First-principles data

SnZn<sub>4</sub>Au<sub>4</sub> in I4/m, No. 87 by r²SCAN → resistivity × MFP, worst axis 11.0 ×10⁻¹⁶ Ω m²
Al<sub>3</sub>Au<sub>6</sub>Y<sub>2</sub> in R-3c, No. 167 by r²SCAN → resistivity × MFP, worst axis 28.1 ×10⁻¹⁶ Ω m²
AgBa<sub>2</sub>Sb<sub>3</sub> in Fmmm, No. 69 by r²SCAN+rVV10 → resistivity × MFP, worst axis 131 ×10⁻¹⁶ Ω m²
Zn<sub>11</sub>RuHf in C2/m, No. 12 by r²SCAN → resistivity × MFP, worst axis 19.6 ×10⁻¹⁶ Ω m²
NdCoGe2 in Cmcm by r²SCAN → resistivity × MFP, worst axis 48.4 ×10⁻¹⁶ Ω m²
Sr2Ir4Ga3Sn in P-4m2 by r²SCAN → resistivity × MFP, worst axis 36.0 ×10⁻¹⁶ Ω m²
Cu<sub>2</sub>Pd<sub>3</sub>Hf<sub>2</sub> in C2/m, No. 12 by r²SCAN → resistivity × MFP, worst axis 26.6 ×10⁻¹⁶ Ω m²
NiFe<sub>4</sub> in Fmmm, No. 69 by r²SCAN → resistivity × MFP, worst axis 10.4 ×10⁻¹⁶ Ω m², current spin polarization 52 %